DFT results

According to PBEsol (partly with r2SCAN force constants) + T-matrix and Boltzmann transport, I on C's site in C [Fd-3m] (charge +1, no free-carrier scattering, 1e20 defects/cm³) (remark: the same calculation in r2SCAN missed its lab check on dopants that give free carriers; from a small supercell, whose images affect the defect strongly; the force constants are rough) has a lattice thermal conductivity at 300 K (free paths limited by boundaries to 20 nm) of 58.8 W/(m K), a lattice thermal conductivity at 300 K (free paths limited by boundaries to 100 nm) of 140 W/(m K) and a lattice thermal conductivity at 300 K (free paths limited by boundaries to 1000 nm) of 226 W/(m K).
At the HSE06 (partly with r2SCAN force constants) + T-matrix and Boltzmann transport level, sulfur at a substitutional site (S(Ge)) in germanium (net charge +1, 1 unpaired e⁻, 1E20 defects/cc, free-carrier scattering omitted) (remark: the same calculation in r2SCAN missed its lab check on dopants that give free carriers; leaves out scattering by the defect's spin or reorientation; from a small supercell, whose images affect the defect strongly) shows a lattice thermal conductivity at 300 K (with only the defect's mass change) of 60.9 W/(m K) and a lattice thermal conductivity at 300 K (with only the defect's force-constant change) of 32.0 W/(m K).
At the r2SCAN + T-matrix and Boltzmann transport level, C on In's site in zinc-blende InP [F-43m] (neutral, 1 unpaired electron, C relaxed off the site, 1e20 defects/cm³) (remark: this method missed its lab check; leaves out scattering by the defect's spin or reorientation) shows a lattice thermal conductivity at 300 K (with only the defect's mass change) of 33.5 W/(m K) and a lattice thermal conductivity at 300 K (with only the defect's force-constant change) of 22.0 W/(m K).
According to r2SCAN + T-matrix and Boltzmann transport, a tungsten atom occupying a gallium lattice site (W(Ga)) in gallium monoarsenide (1 × 10^20 defects per cm^3, each with charge +1 and 2 unpaired electrons, no phonon scattering by free carriers) (remark: this method missed its lab check on dopants that give free carriers; the defect's scattering is probably a little low; leaves out scattering by the defect's spin or reorientation) has a lattice thermal conductivity at 300 K (with only the defect's force-constant change) of 33.7 W/(m K).